Computed values

crystal & symmetry & case & method & remark & result & experimental value \\
\hline
CuSnO2 & P4mm & - & DFT (PBEsol) & doubtful & density of states within about 0.2 eV of the Fermi energy 0.448 states/eV per atom & - \\
ZrMoP & P-62m & (10-10) surface, 6.0 Å film & DFT (PBEsol) & doubtful & density of states within about 0.2 eV of the Fermi energy 0.625 states/eV per atom & - \\
CoP & Pnma & (100) surface, 12.5 Å film & r2SCAN meta-GGA & - & density of states within about 0.2 eV of the Fermi energy 0.483 states/eV per atom & - \\
tetragonal GeSiW(110) slab & I4mm, #107 & 4.6 Å thick film & DFT (PBE) & - & density of states within about 0.2 eV of the Fermi energy 0.908 states/eV per atom & - \\
monoclinic NbS$_2$Se$_2$Sn & Pm, #6 & - & DFT (PBEsol) & - & density of states within about 0.2 eV of the Fermi energy 0.408 states/eV per atom & - \\
cubic Rh & Fm$\bar{3}$m, #225 & - & r2SCAN meta-GGA & - & density of states within about 0.2 eV of the Fermi energy 1.212 states/eV per atom; average electron speed at the Fermi level 6.510 10⁵ m/s & - \\
CTa & - & (001) film, ~13 Å thick & DFT-LDA & - & density of states within about 0.2 eV of the Fermi energy 0.259 states/eV per atom & - \\
tetragonal Co$_2$NiSi$_6$(100) slab & I4/mmm, #139 & 7.5 Å thick film & r2SCAN meta-GGA & - & density of states within about 0.2 eV of the Fermi energy 0.510 states/eV per atom & - \\
tetragonal AsNbSi(100) slab & P4/nmm, #129 & 10.5 Å thick film & PBE+SOC & - & density of states within about 0.2 eV of the Fermi energy 0.426 states/eV per atom & - \\
MnP-type FeP & - & - & AM05 & not the ground state & density of states within about 0.2 eV of the Fermi energy 0.523 states/eV per atom; spin polarization near the Fermi level -40.09 %; largest local spin magnetic moment μ$_{spin}$ 0.340 μ_B & ordered moment 0.41 μB (MnP type, for Fe, double helix) \\
monoclinic FeNi(100) slab & C2/m, #12 & 12.3 Å thick film & DFT (PBE) & - & density of states within about 0.2 eV of the Fermi energy 1.039 states/eV per atom; spin polarization near the Fermi level -67.71 %; largest local spin magnetic moment μ$_{spin}$ 2.832 μ_B & - \\
Co6Cu & R-3m & (11-20) surface, 4.9 Å film & DFT (PBEsol) & - & density of states within about 0.2 eV of the Fermi energy 1.023 states/eV per atom; spin polarization near the Fermi level -66.75 %; largest local spin magnetic moment μ$_{spin}$ 1.844 μ_B & - \\